Computed values

| Formula | Space group | System | Functional | Remark | Result |
|---|---|---|---|---|---|
| LaMg$_{2}$Sb$_{3}$Zn | P6$_{3}$/mmc | - | r2SCAN meta-GGA | - | directional harmonic mean hole mass ⟨1/m$_{h}$*⟩⁻¹ 0.156 m0 |
| C$_{17}$H$_{22}$O$_{5}$S | P1 | 6 GPa | optB86b-vdW | - | directional harmonic mean hole mass ⟨1/m$_{h}$*⟩⁻¹ 2.743 m0 |
| C4H8N2S2 | C2/c | - | r²SCAN+rVV10 | doubtful | directional harmonic mean hole mass ⟨1/m$_{h}$*⟩⁻¹ 4.282 m0 |
| C$_{6}$H$_{11}$NS$_{5}$ | P1 | - | r²SCAN+D3(BJ) | doubtful | directional harmonic mean hole mass ⟨1/m$_{h}$*⟩⁻¹ 3.300 m0 |
| C$_{26}$H$_{26}$S$_{2}$ | P-1 | 1 GPa | optB88-vdW | - | directional harmonic mean hole mass ⟨1/m$_{h}$*⟩⁻¹ 1.687 m0 |
| MgPb$_{5}$Se$_{3}$Te$_{3}$ | P3m1 | - | DFT (PBEsol) | doubtful: the gap is so narrow that the bands may be inverted | directional harmonic mean hole mass ⟨1/m$_{h}$*⟩⁻¹ 0.131 m0 |
| PSF3 | Pmn21 | - | HLE17 | - | directional harmonic mean hole mass ⟨1/m$_{h}$*⟩⁻¹ 3.216 m0 |
| CuNaS$_{3}$Zr | Cmcm | - | DFT (PBEsol) | doubtful | directional harmonic mean hole mass ⟨1/m$_{h}$*⟩⁻¹ 0.498 m0 |
| C$_{10}$H$_{24}$Cu$_{2}$N$_{4}$O$_{8}$ | P-1 | 1 GPa | rev-vdW-DF2+U | not the ground state; doubtful | directional harmonic mean hole mass ⟨1/m$_{h}$*⟩⁻¹ 2.668 m0 |
| NbO$_{5}$V | P4/nmm | - | r2SCAN meta-GGA | doubtful | directional harmonic mean hole mass ⟨1/m$_{h}$*⟩⁻¹ 2.027 m0 |
| LiAg2PSe4 | I-4 | - | SOGGA | - | directional harmonic mean hole mass ⟨1/m$_{h}$*⟩⁻¹ 0.837 m0 |
| Al$_{3}$AuIn$_{2}$Se$_{8}$ | P-4 | - | mBJ | - | directional harmonic mean hole mass ⟨1/m$_{h}$*⟩⁻¹ 1.174 m0; median energy of optical excitations 5.872 eV |